DFT results

formula & space group & case & method & remark & result & experiment \\
\hline
HfSi$_{4}$C$_{5}$ & No. 8 & - & PET-MAD-S 1.6 (machine-learned potential) & - & lowest zone-center optical phonon frequency (negative if imaginary) 121.7 cm⁻¹ & - \\
YSc4N5 & C2/m & -3% biaxial strain in the (010) plane & PET-OMAD-S (machine-learned potential) & - & strain-induced change in total energy 30.45 meV per atom; mean in-plane stress σ$_{∥}$ (positive = tensile) -14.37 GPa & - \\
ZnFeO$_{2}$ & No. 47 & - & rSCAN & - & total magnetic moment per atom 0.0 μ_B/atom & - \\
Mg2TiSiO6 & Cm & - & SevenNet-l3i5 (machine-learned potential) & - & lowest zone-center optical phonon frequency (negative if imaginary) 106.4 cm⁻¹ & - \\
WS$_{2}$ & - & 2D sheet & r2SCAN meta-GGA & - & work function φ 5.9 eV & - \\
LuF3 & P-3m1 & at 12 GPa & HSE06@PBE & - & computed band gap 10.1 eV & - \\
FeCo$_{6}$Pt$_{7}$ & No. 123 & at 10 GPa & r2SCAN meta-GGA & - & DOS within ~0.4 eV of E$_{F}$ 0.784 states/eV per atom; spin polarisation in the vicinity of the Fermi level -61.64 %; largest on-site spin moment 3.226 μ_B & - \\
InGaAlN$_{3}$ & No. 44 & - & DFT (PBE) & - & mass per unit volume 6.676 g/cm3; average nearest-neighbor distance 2.088 angstrom; unit-cell edge length a 3.068 angstrom; unit-cell parameter b 4.410 angstrom; c-axis length 9.320 angstrom; In-site bond length averaged over the 6 nearest neighbours 2.269 angstrom & - \\
LuTiO$_{3}$Cl & No. 12 & +1.6% biaxial strain in the (010) plane, other dimensions held & PET-MAD-S 1.6 (machine-learned potential) & - & strain-induced change in total energy 4.543 meV per atom; mean in-plane stress σ$_{∥}$ (positive = tensile) 3.063 GPa & - \\
NbW$_{2}$MoSi$_{8}$ & No. 10 & - & DFT-LDA & - & V/N 13 Å^3/atom & - \\
Ge2Sn3Si3 & R3m & - & MACE-MPA-0 (machine-learned potential) & - & V/N 26 Å^3/atom & - \\
SnPbGe$_{3}$SiN$_{8}$ & No. 6 & - & rSCAN & - & computed band gap 0.9 eV & - \\
ordered GeS$_{0.125}$Se$_{0.875}$ & No. 6 & +1.2% shear strain between [010] and [100] & rev-vdW-DF2 & - & strain-induced change in total energy 0.433 meV per atom; tangential stress 0.499 GPa & - \\
pyrite-type RuS2 & Pa-3 & at 9 GPa & DFT (PBEsol) & without LO-TO splitting & ω$_{max}$(Γ) 466 cm⁻¹ & - \\
GaAl$_{2}$Sb$_{3}$ & No. 156 & - & PBE0@PBE & - & computed direct band gap 1.737 eV & - \\
β-Si$_{3}$N$_{4}$ & - & -1.5% uniaxial strain along [0001] & HSE06 hybrid DFT & - & computed band gap 6.0 eV & unstrained Si3N4 (amorphous): band gap = 5.0 eV (approximate value) \\
CrVP2 & Imm2 & - & MACE-MPA-0 (machine-learned potential) & without LO-TO splitting & ω$_{max}$(Γ) 352 cm⁻¹ & - \\
Sc2Ge2Se5 & P-3m1 & - & DFT-LDA & - & computed direct band gap 0.627 eV & - \\
Ce2InO2 & I4/mmm & - & SCAN & doubtful: it includes the strain energy of another functional's geometry & formation energy per atom -2.7 eV/atom & - \\
TaWS$_{2}$Se$_{2}$ & - & 2D sheet & MS2 & doubtful: it includes the strain energy of another functional's geometry & formation energy per atom -0.8 eV/atom & - \\
InGa2Al3As6 & Pm & +3% shear strain between [010] and [001] & PET-MAD-S 1.6+D3(BJ) (machine-learned potential) & - & strain-induced change in total energy 2.263 meV per atom; tangential stress 1.020 GPa & - \\
CrBr$_{3}$ & - & 2D sheet & DFT (PBE) & - & unit-cell edge length a 6.440 angstrom; average nearest-neighbor distance 2.520 angstrom; thickness excluding van der Waals radii 2.876 angstrom & - \\
CoNi$_{3}$Si$_{2}$ & No. 11 & +3.6% biaxial strain in the (001) plane, other dimensions held & DFT (PBEsol) & doubtful & strain-induced change in total energy 37.36 meV per atom & - \\
Sr$_{3}$TeO$_{6}$ & No. 148 & - & DFT (PBEsol) & - & average electron effective mass 0.45 m_e & - \\
hexagonal diamond Si & P63/mmc & - & DFT (PBEsol) & - & total energy with respect to the Ia$\bar{3}$ structure -109.5 meV per atom & - \\
Re$_{2}$S$_{2}$SeTe & No. 156 & - & PBE+D3(BJ) & - & mass per unit volume 9.218 g/cm3; average nearest-neighbor distance 2.487 angstrom; unit-cell edge length a 3.268 angstrom; c-axis length 12.53 angstrom; Re-site bond length averaged over the 6 nearest neighbours 2.511 angstrom & - \\
SrLaCuO4 & Cmmm & - & r2SCAN meta-GGA & - & formation energy per atom -2.5 eV/atom & - \\
GaB$_{3}$N$_{2}$Sb$_{2}$ & No. 25 & - & r2SCAN meta-GGA & doubtful: it includes the strain energy of another functional's geometry & formation energy per atom 0.5 eV/atom & - \\
Al₄TeSeS₂ & P3m1, no. 156 & - & PBE+D3 & - & average electron effective mass 0.69 m_e & - \\
Zn$_{3}$HgS$_{2}$Se$_{2}$ & No. 25 & - & DFT (PBE) & - & formation energy per atom -0.6 eV/atom & - \\
ZrSi$_{3}$O$_{8}$ & No. 143 & at 1.5 GPa & DFT (PBEsol) & - & average electron effective mass 0.62 m_e & - \\
ordered Ge$_{0.5}$Si$_{0.5}$O$_{2}$ & No. 12 & - & rigid-ion Morse (force field) & - & V/N 9 Å^3/atom & - \\